First-principles data

3R-WS2 (R3m), +3% shear strain between [1-100] and [11-20]; DD-r²SCANH; theoretical smallest valence-to-conduction band gap at the same k-point: 2.347 eV [measured: unstrained WS2 (3R, R3m): smallest direct gap = 2.06 eV (77 K, A exciton transition energy, exciton binding not added)]